tetragonal Na₅Li₂Hg (P4/mmm) by r2SCAN meta-GGA → net moment 0.00 μB per atom
hexagonal BaNb₂WSe₆ (P6̄) by r2SCAN meta-GGA → net moment 0.00 μB per atom
hexagonal Na₂S (P6₃mc) by r²SCAN+rVV10 → net moment 0.00 μB per atom
orthorhombic LiMg₂TcN₄ (Pnma) by r2SCAN meta-GGA → net moment 0.00 μB per atom
orthorhombic KNaPdTe₂ (Cmc2₁) by r2SCAN meta-GGA → net moment 0.00 μB per atom
trigonal Tl₂Bi₂MgTe₅ (P3m1) by r2SCAN meta-GGA → net moment 0.00 μB per atom
CsLaW2O8 (I-4) by r2SCAN meta-GGA → net moment 0.00 μB per atom
tetragonal AgAlTe₂ (P4̄m2) by r²SCAN+rVV10 → net moment 0.00 μB per atom
monoclinic Na₂Zn(N₃)₄ (C2/m) by r2SCAN meta-GGA → net moment 0.00 μB per atom
K2ZnO2 (Ibam) by r²SCAN+rVV10 → net moment 0.00 μB per atom
monoclinic Ca₅P₈ (C2/m) by r²SCAN+rVV10 → net moment 0.00 μB per atom
RaSr2Ca (P4/mmm) by GGA-PBEsol → net moment 0.00 μB per atom
HgBeCl4 (P42/m) by r²SCAN+rVV10 → net moment 0.00 μB per atom
Na2C2O4 (P21/c) by r2SCAN meta-GGA → net moment 0.00 μB per atom
rhombohedral CaMgSn₂O₆ (R3) by r2SCAN meta-GGA → net moment 0.00 μB per atom
trigonal BiSbI₆ (P312) by r²SCAN+D4 → net moment 0.00 μB per atom